DFT results

C15H9BrClF4IO3 (P-1)
functional: r²SCAN+rVV10
formation energy: -0.40 eV per atom

C12H18MoS6 (P-1)
functional: r²SCAN+rVV10
formation energy: -0.12 eV per atom

Mg2Ni3Si Laves phase
functional: r2SCAN
formation energy: -0.44 eV per atom

Cu2MnO4 (Fdd2)
functional: r²SCAN+U
formation energy: -1.04 eV per atom

W2CoNi6 (C2/m)
functional: r2SCAN
formation energy: 0.04 eV per atom

CsNaHgF6 (P312)
functional: r2SCAN
formation energy: -1.95 eV per atom

Lu2Sc2Si2C (I4/mmm)
functional: r2SCAN
formation energy: -0.83 eV per atom

Sr-Mg-Ag compound Sr12MgAg6 (Im-3)
functional: r2SCAN
formation energy: -0.17 eV per atom

Fe-Ni-Ir compound FeNi5Ir2 (Pbam)
functional: r2SCAN
formation energy: -0.03 eV per atom

ordered Ba0.8Sr0.2Zn (P4/mmm)
functional: r2SCAN
formation energy: -0.16 eV per atom

Y6Ir5Pd (Immm)
functional: r2SCAN
formation energy: -0.88 eV per atom

HgIn4Te2Se (P2/m)
functional: r²SCAN+rVV10
formation energy: -0.34 eV per atom